Computed values

PBEsol predicts that RhAsTe(001) surface in P2_13 (15.4 Å thick) has an electron affinity χ of 4.8 eV. optPBE-vdW gives the (001) surface of YAgSSe in P21 (13.0 Å film) an electron affinity χ of 4.6 eV. r²SCAN+rVV10 predicts that BaV2CoO8(10-10) surface in P-3 (13.4 Å thick) has an electron affinity χ of 6.7 eV. As measured, TiO2 (rutile, P42/mnm) has an electron affinity of 4 eV (single crystal, derived from Au barrier height, assuming effective mass 9 m0, Au Schottky barrier). PBEsol predicts that the (001) surface of TiO2 in Pnma (9.0 Å film) has an electron affinity χ of 4.0 eV. HSE06 gives the (110) surface of Sr2HgGe in Fm-3m (10.9 Å film) an electron affinity χ of 2.7 eV. MS0 predicts that BaCdOPo(11-20) surface in P6_3mc (11.1 Å thick) has an electron affinity χ of 2.9 eV. LDA gives the (010) surface of Ti2N2O in Cmc21 (9.0 Å film) an electron affinity χ of 3.1 eV. HSE06 predicts that a neutral vacant chlorine site (VCl) in a sheet of CaPb2O2Cl2 (simulation box of 35 atoms) (remark: doubtful) has an electron affinity χ of 3.0 eV. HISS predicts that WAlO4(010) surface in P2_1/c (9.0 Å thick) (remark: doubtful) has an electron affinity χ of 5.0 eV. EV93 predicts that the (110) surface of Pb5S3Se2 in C2/m (8.0 Å film) has an electron affinity χ of 3.0 eV. HSEsol predicts that the (11-20) surface of Mg2Pb3S4Se in R-3m (4.0 Å film) has an electron affinity χ of 2.7 eV. EV93 gives Al4AsSb3(11-20) surface in P3m1 (6.4 Å thick) an electron affinity χ of 4.1 eV. PBEsol gives CsTl4I5(010) surface in Immm (10.6 Å thick) an electron affinity χ of 2.7 eV. LDA predicts that the (001) surface of IrPTe in P21/c (12.1 Å film) has an electron affinity χ of 4.9 eV. TM predicts that In2Al3PAs4(010) surface in Cm (8.2 Å thick) has an electron affinity χ of 4.1 eV. BLYP predicts that a free-standing 2D crystal of W3Mo2S10 has an electron affinity χ of 3.7 eV. HSEsol gives NaAgF2(100) surface in C2/m (8.2 Å thick) an electron affinity χ of 3.2 eV. r²SCAN+SOC gives ullmannite-type IrBiTe(001) surface (6.5 Å thick) an electron affinity χ of 4.3 eV. r²SCAN predicts that Ba2Zn2PAsO(010) surface in Cm (6.1 Å thick) has an electron affinity χ of 2.8 eV. r²SCAN gives a (110)-oriented surface of manganese pyroarsenate (Mn2As2O7) in C2/m (10.4 Å thick) (remark: not the ground state) an electron affinity χ of 4.2 eV. TASK predicts that the (001) surface of BaCrO4 in Cmcm (11.9 Å film) has an electron affinity χ of 4.0 eV. r²SCAN predicts that a (10-11)-oriented surface of calcium nitride (Ca3N2) in P-3m1 (17.8 Å thick) has an electron affinity χ of 1.3 eV. SOGGA predicts that Pb5SnS4Se2(10-10) surface in P-3m1 (10.9 Å thick) has an electron affinity χ of 4.0 eV. HSEsol gives the (100) surface of CuTa2O6 in Imm2 (11.3 Å film) an electron affinity χ of 5.2 eV. HISS+SOC predicts that a (010)-oriented film of MgHgS2 (about 9 Å thick, orientation given in the ordered crystal's axes, with cadmium in place of the outermost mercury) has an electron affinity χ of 4.1 eV. SCAN+rVV10 predicts that MgY2Te4(010) surface in C2/m (10.6 Å thick) has an electron affinity χ of 3.8 eV. HSE06 gives a (100)-oriented surface of actinium oxybromide (AcOBr) in P4/nmm (6.4 Å thick) an electron affinity χ of 1.5 eV. Experiment gives SnO2 (P42/mnm) an electron affinity of 5 eV. PBEsol gives alpha-PbO2-type tin dioxide(110) surface (3.7 Å thick) an electron affinity χ of 6.0 eV. r²SCAN gives ZnSi2O5(001) surface in Cmcm (4.9 Å thick) an electron affinity χ of 4.0 eV. v2-sregTM predicts that Ga3N2P(11-20) surface in P3m1 (10.2 Å thick) has an electron affinity χ of 4.4 eV. PBEsol gives KGeF3(100) surface in P2_1/m (13.5 Å thick) an electron affinity χ of 1.8 eV. N12-SX gives MgCuP(110) surface in F-43m (4.1 Å thick) an electron affinity χ of 2.4 eV.